DFT results

In5AlP3Sb3 (Amm2), on the lattice of In5AlAs3Sb3 | DFT-PBEsol (remark: doubtful: a control may not isolate what it is meant to, or may not be quite as described) | P-site bond length averaged over the 6 nearest neighbours 2.845 Å
Ga2P2Se3Te3 (P2/m) | r²SCAN+D3(BJ) | P-site bond length averaged over the 6 nearest neighbours 2.678 Å
SnPTe3 (P21/m) | DFT-r2SCAN | P-site bond length averaged over the 6 nearest neighbours 2.848 Å